First-principles data

When Mn4Co11Ge5 [No. 166] is calculated with r2SCAN meta-GGA, the largest atomic moment is 3.29 μB, the magnetisation is 1.31 T, the size of the spin polarisation at Fermi level is 26 % and the lead of parallel spins over the best other order is 27 meV per magnetic atom.
We ran r2SCAN meta-GGA on Mo3Se3I [No. 148] (remark: the magnetic order is undecided) and found that its largest atomic moment is 0.16 μB, its magnetisation is 0.07 T, its size of the spin polarisation at Fermi level is 3 % and its lead of parallel spins over the best other order is 0.0 meV per magnetic atom.